First-principles data

Calculations on the band of the O-H stretch of hydrogen-bonded OH bonded to Si (one mode per cell) at the reacting site before the step O-HfCl3* + N2H4 → O-HfCl2(NHNH2)* + HCl (earlier: HfCl4 binds at O-H and loses Cl as HCl) on hydroxylated (101) face of α-cristobalite SiO2 with 4.9 OH nm⁻² present as single silanols (cell area 1.6 nm²) with rev-vdW-DF2 (remark: such values missed their lab check in r2SCAN+rVV10) yield a harmonic wavenumber of 3487 cm-1.
Calculations on C on Ge's site next to N on Ge's site in diamond-cubic Ge [Fd-3m] (at the measured lattice, charge 0, C3v symmetry, local vibrational mode: the highest of 3, 2-fold degenerate) with HSE06 (remark: the cell may be too small) yield a harmonic wavenumber (64-site cell, one k-point) of 652 cm-1.
With PBEsol, we obtain for the band of the O-H stretch of hydrogen-bonded OH bonded to two Al (the higher in wavenumber of 2 such; one mode per cell) at the reacting site after the step O-H* + SiPh(OMe)3 → O-SiPh(OMe)2* + MeOH on hydroxylated α-Al2O3(0001) surface with 15.3 bridging OH groups per nm² (cell area 1.4 nm²) (remark: such values missed their lab check in r2SCAN+rVV10; the product may have lower forms) a harmonic wavenumber of 3600 cm-1.
With PBEsol, we obtain for the band of the symmetric C-H stretch of CH2 bonded to C and Zn (mixed with the C-H stretch of CH3 bonded to C; one mode per cell) at the reacting site after the step ZnEt2 → ZnEt* + Et* on Ru(0001) with 0.25 ML of O in hcp hollows, (2×2) (cell area 1.0 nm²) (remark: such values missed their lab check in r2SCAN+rVV10; the product may have lower forms) a harmonic wavenumber of 2949 cm-1.
With r2SCAN+rVV10, we obtain for the band of the antisymmetric Hf-O stretch of O bonded to three Hf (mixed with the antisymmetric Hf-O stretch of O bonded to two Hf; skeletal bend at Hf bonded to seven O; one mode per cell) at the reacting site after the step O-H* + O-Hf(OH)3* → (O)2Hf(OH)2* + H2O (earlier: HfCl4 binds at O-H and loses Cl as HCl, then H2O replaces the grafted group's Cl with OH, releasing HCl (three times)) on hydroxylated (-111) surface of monoclinic HfO2 with 2.3 terminal OH/nm² and 2.3 bridging OH/nm² (cell area 1.3 nm²) (remark: such values missed their lab check in r2SCAN+rVV10; the product may have lower forms) a harmonic wavenumber of 840 cm-1 and a harmonic wavenumber with D in place of H of 830 cm-1.
Calculations on the band of the umbrella of CH3 bonded to Si (one mode per cell) at the reacting site after the step SiH3CH3(g) → SiH3* + CH3* (at the two atoms of one dimer (bare Si and bare Ge)) on otherwise hydrogen-saturated 2×1 silicon (001) surface (cell area 2.4 nm²) with PBEsol (remark: the product may have lower forms) yield a harmonic wavenumber of 1194 cm-1.
With PBEsol at r2SCAN's lattice, we obtain for the Li_Ga-Mn_Ga associate in gallium nitride (GaN) (charge -2, Cs symmetry, local vibrational mode: the 3rd highest of 8, in a phonon gap) (remark: its lab check passed, but had no case like this) a harmonic wavenumber of 499 cm-1.
Calculations on a loss peak (mostly the N-H stretch of hydrogen-bonded NH bonded to two Si) in the infrared difference spectrum (after less before, reacting groups only, field normal to the surface, 20 cm-1 line width) of the step N-H* + Hf(NMe2)4 → N-Hf(NMe2)3* + HNMe2 on amorphous Si3N4 with 4.3 NH2 and 4.3 NH per nm² (1.2 nm² cell) with r2SCAN+rVV10 (remark: such values missed their lab check in r2SCAN+rVV10; one small patch, and a learned potential made the glass; the product may have lower forms) yield a harmonic wavenumber of 3440 cm-1.
Calculations on the band of the bend of IrH bonded to 9 Ir (the lower in wavenumber of 2 such; one mode per cell) at the reacting site before the step Br* + H* → HBr (earlier: HBr dissociates at a bond to H) on clean (111) surface of iridium (cell area 1.0 nm²) with rev-vdW-DF2 (remark: such values missed their lab check in r2SCAN+rVV10) yield a harmonic wavenumber of 403 cm-1.
Calculations on the N_O-Y_Zr associate in ordered Hf0.5Zr0.5O2 [Pc, #7] (polar orthorhombic phase, Hf and Zr in alternate (001) planes, charge +1, at a 3-fold site of O, C1 symmetry, local vibrational mode: the only one, mainly a stretch of O-N) with r2SCAN (remark: its lab check passed, but had no case like this) yield a harmonic wavenumber of 1051 cm-1, a harmonic wavenumber (¹⁵N in place of ¹⁴N at the defect's N) of 1031 cm-1 and a harmonic wavenumber (¹⁸O in place of ¹⁶O at an O 1.38 Å from the defect's N) of 1026 cm-1.
With RPBE at r2SCAN's lattice, we obtain for the As_Ga-H_i associate in gallium arsenide (GaAs) (charge -1, C3v symmetry, local vibrational mode: the highest of 2, mainly a stretch of As-H) a harmonic wavenumber (64-site cell, one k-point) of 1741 cm-1.
Calculations on the band of the symmetric C-H stretch of CH3 bonded to Si (3 modes per cell) at the reacting site after the step O-H* + SiMe3(NMe2) → O-SiMe3* + HNMe2 on (001) facet of monoclinic ZrO2 hydroxylated to 7.5 bridging OH sites per nm² (cell area 1.1 nm²) with r2SCAN+rVV10 (remark: such values missed their lab check in r2SCAN+rVV10; the product may have lower forms) yield a harmonic wavenumber (intensity-weighted mean) of 3004 cm-1, an anharmonic wavenumber (Morse estimate) of 2876 cm-1 and a harmonic wavenumber with D in place of H of 2158 cm-1.
With r2SCAN+rVV10, we obtain for the band of the antisymmetric Ti-Cl stretch of Cl bonded to Rh and Ti (one mode per cell) at the reacting site before the step TiCl3* → TiCl2* + Cl* (earlier: TiCl4 dissociates at its bond to Cl) on clean (111) surface of rhodium (cell area 1.0 nm²) (remark: such values missed their lab check in r2SCAN+rVV10) a harmonic wavenumber of 365 cm-1.
With PBEsol, we obtain for the band of the torsion of OH bonded to Ga (one mode per cell) at the reacting site before the step O-H* + Si2Cl6 → O-Si(SiCl3)Cl2* + HCl (SiCl3 = trichlorosilyl) on OH-terminated amorphous InGaZnO4 (6.9 OH nm⁻²) (cell area 1.2 nm²) (remark: such values missed their lab check in r2SCAN+rVV10; one small patch, and a learned potential made the glass) a harmonic wavenumber of 581 cm-1.
Calculations on C on P's site next to O on P's site in zinc-blende InP [F-43m] (charge 0, Cs symmetry, local vibrational mode: the highest of 6, mainly a stretch of In-C) with r2SCAN (remark: the structure may be metastable in r2SCAN) yield a harmonic wavenumber of 567 cm-1, a harmonic wavenumber (64-site cell, one k-point) of 574 cm-1 and a harmonic wavenumber (¹³C in place of ¹²C at the defect's C) of 545 cm-1.
Calculations on N on O's site next to a vacancy of O in HfSiO4 [I41/amd] (charge +3, C1 symmetry, local vibrational mode: the 2nd highest of 2, in a phonon gap) with HSE06 at r2SCAN's lattice (remark: its lab check passed, but had no case like this) yield a harmonic wavenumber of 769 cm-1.
Calculations on the band of the C-H stretch of CH bonded to two C and Mo (one mode per cell) at the reacting site before the step C5H5* → C5H4* + H* (earlier: Cp is adsorbed alone) on bare Mo(110) (1.1 nm² cell) with PBEsol (remark: such values missed their lab check in r2SCAN+rVV10) yield a harmonic wavenumber of 3129 cm-1.
Calculations on the band of the rock of CH3 bonded to Si (the highest in wavenumber of 3 such; 3 modes per cell) at the reacting site after the step SiMe3(NMe2) → SiMe3* + NMe2* on clean (111) surface of gold (cell area 1.2 nm²) with PBEsol (remark: such values missed their lab check in r2SCAN+rVV10; the real surface's full reconstruction is left out; the product may have lower forms) yield a harmonic wavenumber (intensity-weighted mean) of 791 cm-1.